First-principles data

K2ReF4Cl2 in P4/mmm, at 6 GPa by GGA-PBE → volume change -22.03 %
scandium tantalate in P-4m2, at 3 GPa by GGA-PBEsol → volume change -1.490 %
InBSb2 in R3m, at 3 GPa by r2SCAN meta-GGA → volume change -4.854 %
TiYO3 in P3m1, at 5 GPa by GGA-PBE → volume change -3.762 %
titanium sesquioxide in R-3m, at 3 GPa by GGA-PBE → volume change -14.68 %
HfW2Mo3N6 in P-3m1, at 4 GPa by GGA-PBEsol → volume change -1.074 %
NbZrCN in R3m, at 5 GPa by GGA-PBE → volume change -1.801 %
TaWSe2Te2 in P-6m2, at 4 GPa by rev-vdW-DF2 → volume change -7.449 %
σ-Ta2Al in P42/mnm, at 10 GPa by r2SCAN meta-GGA → volume change -4.801 %
Cu4PtNi2Al in R-3m, at 6 GPa by GGA-PBEsol → volume change -2.936 %
NbZrGe2O8 in P-4m2, at 3 GPa by GGA-PBEsol → volume change -1.833 %
Rb2HgF4 in I4/mmm, at 0.5 GPa by r2SCAN meta-GGA → volume change -1.241 %
SnTiN2 in R-3m, at 10 GPa by GGA-PBEsol → volume change -5.151 %
CaSrTi2O6 in P4/mmm, at 6 GPa by r2SCAN meta-GGA → volume change -2.906 %
YTOS in I4/mmm, at 4 GPa by GGA-PBEsol → volume change -2.529 %
Au2HgSn in P-6m2, at 2 GPa by DFT-LDA → volume change -1.910 %
SbTaP2I2 in P-6m2, at 2 GPa by PBE+D3(BJ) → volume change -4.725 %
CsInO2 in P63/mmc, at 4 GPa by GGA-PBEsol → volume change -3.816 %
W3MoO12 in I4mm, at 6 GPa by GGA-PBEsol → volume change -3.177 %
Li2Cd2NAs in R3m, at 10 GPa by GGA-PBEsol → volume change -10.93 %
HfWN2 in P-6m2, at 4 GPa by r2SCAN meta-GGA → volume change -1.261 %
InBN2 in R3m, at 2.5 GPa by GGA-PBEsol → volume change -1.388 %
CaGa2P2 in P63/mmc, at 3 GPa by GGA-PBE → volume change -4.226 %
NbMoN2 in P-6m2, at 5 GPa by r2SCAN meta-GGA → volume change -1.442 %